DFT results

Hf₂GaBi₃ (P4̄m2) by PET-OMat-S (machine-learned potential) -> min. optical phonon freq. at Γ (imag. as negative) 54.43 cm^-1
Sc2PN (P4/mmm), at 3 GPa by PET-OMat-S (machine-learned potential) -> average volume per atom 15 Å^3/atom
Na2TiTeO6 (R3), -2.4% biaxial strain in the (0001) plane, other dimensions held by hybrid DFT (HSE06) -> min. optical phonon freq. at Γ (imag. as negative) 167.0 cm^-1
Ti₂TaPb (P4/mmm) by DFT (r2SCAN) -> average volume per atom 19 Å^3/atom
LaCd₂SnGe (I4mm) by r2SCAN+SOC -> N(E) within ~0.2 eV of EF 0.337 states/eV per atom
Ba₃MoO₆ (C2/m) by HISS+SOC -> polycrystalline transverse sound velocity 1.996 km/s, elastic Debye temperature θD 263.6 K
Mg₂Cd₃S₅ (Imm2), ε_biax = +2% in the (100) plane, all other strains zero by DFT (LDA) -> computed band gap Eg 1.6 eV
TaNb₂N (C2/m) by MACE-MPA-0 (machine-learned potential) -> formation enthalpy -0.6 eV per atom